Simulation summary

formula & symmetry & case & method & remark & E_vac − E_CBM [eV] & expt. \\
\hline
ScGeBiTe4 & - & sheet & DFT-LDA & doubtful & 5.10 & - \\
beta-silicon nitride(0001) surface & - & slab thickness = 4.4 Å & HSE06@PBE & - & 4.07 & Si3N4 (amorphous): electron affinity = 2.1 eV \\
antimony selenide & No. 62 & ultrathin sheet, 2-layer & PBE+D3(BJ) & - & 4.22 & Sb2Se3 (Pnma): electron affinity = 4.15 eV \\
ordered W₀.₅Mo₀.₅TeS & - & ultrathin sheet & GGA-PBE & - & 3.67 & - \\
ScNbN₂Br₂ & No. 25 & ultrathin sheet, layer count 1 & HSE06 hybrid DFT & doubtful & 5.82 & - \\
HfPtSi & F-43m & (110) surface, 10.8 Å film & GGA-PBE & - & 3.97 & - \\
CdBrI & - & ultrathin sheet, in-plane strain ε_xx = ε_yy = -0.8% & GGA-PBEsol & doubtful & 3.79 & - \\
In₆Te₂SSe₃ & - & ultrathin sheet & revTPSS & doubtful & 4.22 & - \\
ordered W₀.₅Mo₀.₅Te₂ & No. 8 & ultrathin sheet, 3-layer & PBE+D3(BJ) & doubtful & 3.85 & - \\
MoSTe & Cm & sheet, 2 layers & PBE+D3(BJ) & - & 4.01 & - \\
Na3LiS4 & P-6m2 & (11-20) surface, 6.5 Å film & GGA-PBEsol & - & 3.00 & - \\
GeSb₂Se₂Te₂ & No. 160 & ultrathin sheet, layer count 1 & PBE+rVV10L & doubtful & 5.40 & - \\
yttrium niobate(100) surface & No. 4 & slab thickness = 15.6 Å & GGA-PBEsol & - & 4.10 & - \\
ordered PbSe₀.₇₅S₀.₂₅ & - & ultrathin sheet & DFT-LDA & - & 3.56 & - \\
wurtzite ZnO & P63mc & (10-10) surface, 8.4 Å film & HSE06@PBE & - & 4.57 & electron affinity = 4.6 eV (single crystal, (10-10) face, sputtered and annealed, extrapolated to time zero after annealing, ARUPS) \\
Hf2ZrSSe5 & Cm & sheet, 1 layer & HSE06@PBE & - & 4.61 & - \\
Sn₂AsPCl₂ & No. 6 & ultrathin sheet, layer count 1 & r²SCAN+D3(BJ) & doubtful & 4.06 & - \\
CaMg2Sb2 & P-3m1 & (0001) surface, 22.7 Å film & RPBE & - & 2.72 & - \\
MgZn3S2Se2 & P3m1 & (11-20) surface, 9.8 Å film & DFT-LDA & - & 3.92 & - \\
2H-tungsten ditelluride & No. 194 & ultrathin sheet, 2-layer & rev-vdW-DF2 & - & 3.84 & - \\
Ga₂AlAsSb₂(112̄0) surface & No. 156 & slab thickness = 6.4 Å & SCAN & - & 4.74 & - \\
carbon(111) surface & No. 227 & H-terminated 8.2 Å slab & r2SCAN meta-GGA & - & 0.44 & - \\
Ge₂N₂O(010) surface & No. 36 & slab thickness = 11.7 Å & PBE+D3 & - & 4.89 & - \\
ordered Zn₀.₅Hg₀.₅S₀.₅Te₀.₅(112̄0) surface & No. 156 & slab thickness = 8.6 Å & PBE+D3 & - & 4.06 & - \\
beta-TaNO(001) surface & No. 14 & slab thickness = 5.1 Å & DFT-LDA & - & 5.32 & - \\
ordered HfPtSe₁.₅S₂.₅ & - & ultrathin sheet & GGA-PBEsol & - & 4.80 & - \\
KMgSb(100) surface & No. 129 & slab thickness = 19.4 Å & r²SCAN+rVV10 & - & 2.40 & - \\
YAgTe₂(100) surface & No. 113 & slab thickness = 3.5 Å & r2SCAN meta-GGA & - & 4.06 & - \\
Cd₃SeTe₂(010) surface & No. 44 & slab thickness = 6.7 Å & GGA-PBEsol & - & 3.94 & - \\
B1 sodium hydride(001) surface & - & slab thickness = 12.0 Å & GGA-PBE & - & 0.91 & - \\
GeSSe & - & ultrathin sheet & GGA-PBE & doubtful & 5.55 & - \\
zinc-blende Si₀.₅Ge₀.₅(110) surface & - & H-terminated 7.9 Å slab & RPBE & - & 3.25 & - \\